Hhfac adsorbed on Al/Cu-terminated η2-CuAl(001) (axes b < c < a), Hhfac: hexafluoroacetylacetone (enol) | rev-vdW-DF2 | zero-point energy change on adsorption -0.01 eV | net Bader charge on the adsorbate -1.78 e | work function change on adsorption (one adsorbate per 1.48 nm²) 0.51 eV | highest harmonic wavenumber of the adsorbate 3116 cm-1
Al(CH3)2Cp adsorbed on Al/Ru-terminated RuAl(110) | rev-vdW-DF2 (remark: an adsorbate's ring lies on the surface, and has nearly left its metal; some starts fell apart, so it may be short-lived) | zero-point energy change on adsorption -0.06 eV | work function change on adsorption (one adsorbate per 1.01 nm²) -0.83 eV | highest harmonic wavenumber of the adsorbate 3075 cm-1